DFT results

When the band of the symmetric Si-H stretch of SiH3 bonded to Ge (one mode per cell) at the reacting site after the step SiH4(g) → SiH3* + H* (at the two atoms of one dimer (bare Ge and bare Ge)) on otherwise Cl-covered Ge(001)-2×1 (2.6 nm² cell) is calculated with DFT-PBEsol (remark: the product may have lower forms), the mean length of the stretching bonds is 1.495 Å. We ran r²SCAN+rVV10 on the band of the antisymmetric Mo-O stretch of O bonded to three Mo and Si (the lower in wavenumber of 2 such; one mode per cell) at the reacting site after the step SiMe3(NMe2) → SiMe3* + NMe2* on Mo(110), with half a layer of O in threefold hollows (2×1) (1.1 nm² cell) (remark: the product may have lower forms) and found that its mean length of the stretching bonds is 2.244 Å, its Cartesian force constant between the bond's two atoms (along the bond) is 3.3 eV/Å² and its share of the named motion in the band is 67 %. When the band of the O-H stretch of hydrogen-bonded OH bonded to two Al (2 modes per cell) at the reacting site before the step O-H* + (O)2HfCl2* → (O)3HfCl* + HCl (earlier: HfCl4 binds at O-H and loses Cl as HCl, then the grafted group loses Cl as HCl to another O-H) on hydroxylated α-Al2O3(0001), with 15.3 bridging OH per nm² (1.4 nm² cell) is calculated with r²SCAN+rVV10, the mean length of the stretching bonds is 0.971 Å, the Cartesian force constant between the bond's two atoms (along the bond) is 44.6 eV/Å² and the hydrogen-bond length from H to Cl or O is 2.18 Å. When the band of the C-C stretch of CH2 bonded to C and O (mixed with the rock of CH2 bonded to C and O; one mode per cell) at the reacting site after the step O-HfCl3* + glycol → O-HfCl2(OCH2CH2OH)* + HCl (earlier: HfCl4 binds at O-H and loses Cl as HCl) on hydroxylated (101) face of α-cristobalite SiO2 with 4.9 OH nm⁻² present as single silanols (1.6 nm² cell) is calculated with DFT-PBEsol (remark: another conformer than in r2SCAN+rVV10; the product may have lower forms), the mean length of the stretching bonds is 1.510 Å.